Computed values

- ZrN in Fm$\bar{3}$m, Be dissolved, element-rich limits at μ$_i$ = μ$_i$(pure element) or where a vacancy formation energy reaches zero, other compounds neglected: PBEsol on r2SCAN geometries (remark: the same calculation in r2SCAN missed its lab check) equilibrium activation energy for diffusion by the Zr vacancy mechanism, relative to its most stable site (Zr-rich limit) 7.13 eV, activation energy for N-vacancy-mediated diffusion at equilibrium under Zr-rich conditions, referenced to the most stable site 2.92 eV, activation energy for Zr-vacancy-mediated diffusion at equilibrium under N-rich conditions, referenced to the most stable site 3.03 eV, equilibrium activation energy for diffusion by the N vacancy mechanism, relative to its most stable site (N-rich limit) 10.71 eV
- ZrB$_2$ in P6/mmm, Os dissolved, element-rich limits at μ$_i$ = μ$_i$(pure element) or where a vacancy formation energy reaches zero, other compounds neglected: r2SCAN meta-GGA (remark: this method missed its lab check; may not be converged with the cell's size; this route is in doubt) equilibrium activation energy for diffusion by the Zr vacancy mechanism, relative to its most stable site (Zr-rich limit) 10.09 eV, activation energy for Zr-vacancy-mediated diffusion at equilibrium under B-rich conditions, referenced to the most stable site 6.33 eV